formula; space group; system; method; remark; result
PbTi2SnO6; P4/mmm; at 1.5 GPa; r2SCAN; doubtful; electron effective mass m* 0.70 m₀
Nb2Cr2CN; P4mm; -1.5% uniaxial strain along [100]; PBE; -; "mean density of states in a window of roughly ±0.2 eV centred on E_F 0.394 states/eV per atom; energy relative to the unstrained structure 3.464 meV/atom; uniaxial stress (tension positive) -6.713 GPa"
L12 AlPt₃; -; -; r2SCAN; without LO-TO splitting; top zone-centre optical mode 214 cm⁻¹
Ni₃Cd₃Te₄; #6; -; PET-OMat-S (machine-learned potential); -; E_f -0.14 eV atom⁻¹
zinc-blende silicon carbide; -; -; GFN1-xTB (tight binding); -; total-energy difference E − E_Imm2 -475.4 meV/atom
Ti₂S₃Se; -; 2D slab; PBEsol; -; electron affinity 5.90 eV
Sc2BiCoO6; Cc; -; PBE+U; -; magnetic moment per atom 0.00 Bohr magnetons per atom
Co5CdO8; F-43m; -; PBE+U; -; E_f -1.35 eV atom⁻¹
MnFe2Co; R-3m; -2% uniaxial strain along [11-20]; MACE-MPA-0 (machine-learned potential); -; cell volume per atom 11.1 Å³/atom
B₆N₅P; #155; -; rev-vdW-DF2; -; electron effective mass m* 0.74 m₀
Li2TaNbO6; R-3; +1% uniaxial strain along [1-100]; HSE06@PBE; -; computed bandgap 4.80 eV
Mg₂PCl; #160; -; PBE0@PBE; -; computed bandgap 1.73 eV